DFT results

Calculations on the point defect Br_Se (site 2 of 5) in ordered Ga0.875Al0.125Te0.375Se0.625 (space group #156) (1 in every 15 substituted) with vdW-DF2 (remark: doubtful: it includes the strain energy of another functional's geometry) yield a substitution energy of 1.17 eV.
With DFT-r2SCAN, we obtain for the point defect Te_Ge[0] in Y3GeTe2 (space group #164) (24-atom supercell, referenced to the pure elements) an energy of formation of -0.75 eV.
With PET-OMat-S+D3(BJ) (machine-learned potential), we obtain for Al3B2As5 (space group #44) a polycrystalline shear modulus in the Voigt-Reuss-Hill approximation of 56.41 GPa, a Hill Young's modulus E_H of 139.9 GPa, a Poisson's ratio (Voigt–Reuss–Hill average) of 0.240, a Vickers hardness predicted by an empirical model of 8.517 GPa, a longitudinal sound velocity v_l (polycrystalline) of 6.256 km s⁻¹ and a polycrystalline transverse sound velocity of 3.660 km s⁻¹.
Calculations on the point defect Br_O in pyrite iridium dioxide (1 in every 16 substituted) with DFT-HSE06 yield an average DOS within approximately ±0.4 eV of the Fermi level of 0.522 states/eV per atom.
With HISS+SOC, we obtain for the (100) surface of Cs2CdGeTe4 (space group I-42m) (18.0 Å film) a theoretical minimum vertical band gap of 1.746 eV.
Calculations on the (010) surface of Ca2GaSi (space group Amm2) (8.8 Å film) with DFT-r2SCAN yield a workfunction of 3.27 eV.
With r2SCAN+D3(BJ), we obtain for the (010) surface of Zr2Ti3RuN6 (space group #12) (slab thickness = 13.8 Å) an average DOS within approximately ±0.2 eV of the Fermi level of 0.599 states/eV per atom.
With DFT (LDA), we obtain for the (110) surface of NiAlGe (space group #216) (slab thickness = 9.9 Å) (remark: doubtful) an average DOS within approximately ±0.2 eV of the Fermi level of 0.348 states/eV per atom.
Calculations on V substituting for Zr in Zr2Ag3 (space group I4/mmm) (1 in 10) with DFT-PBEsol yield an average DOS within approximately ±0.4 eV of the Fermi level of 0.552 states/eV per atom, a DOS spin polarization near E_F of 9.53 %, a net spin magnetic moment per cell of 0.644 μB and a max. atomic spin moment m_s of 1.098 μB.
Calculations on the point defect Va_O[0] (site 2 of 2) in Mg2PtGaO6 (space group #146) (supercell of 40 atoms) with r2SCAN+D3(BJ) yield an average DOS within approximately ±0.4 eV of the Fermi level of 0.368 states/eV per atom.
With DFT-r2SCAN, we obtain for a neutral Ni-on-Co antisite in CoNiCuSi (space group F-43m) (32-atom cell) an average outward movement of the atoms coordinating the defect site of 0.005 angstrom and a maximum atomic displacement in the host lattice of 0.017 angstrom.
With TM, we obtain for the (001) surface of ScTi3 (space group Cmcm) (7.0 Å film) an average DOS within approximately ±0.2 eV of the Fermi level of 1.865 states/eV per atom.
Calculations on TaNb2MoW12 (space group #69) with r2SCAN+SOC yield an average DOS within approximately ±0.4 eV of the Fermi level of 0.385 states/eV per atom.
Calculations on Pd2TeSeI4 (space group #6) with rev-vdW-DF2 yield an average DOS within approximately ±0.4 eV of the Fermi level of 0.283 states/eV per atom and a formation energy referenced to the P21/m phases of PdTeI2 and PdSeI2 of 5.791 meV/atom.
Calculations on a neutral Hf vacancy in HfTiMo2N2 (space group Pm) (24-atom cell, from the pure elements) with DFT-HSE06 (remark: doubtful: it includes the strain energy of another functional's geometry) yield an energy of formation of 2.55 eV.
Calculations on the (110) surface of TaO (space group Pm-3m) (15.8 Å film) with HISS yield a theoretical band gap of 0.00 eV.